Simulation summary

When ThPbI6 [P-31c] is calculated with r²SCAN+rVV10, the calculated band gap is 2.64 eV.
We ran r²SCAN+rVV10 on GdN3H6 [P6322] and found that its calculated band gap is 3.42 eV.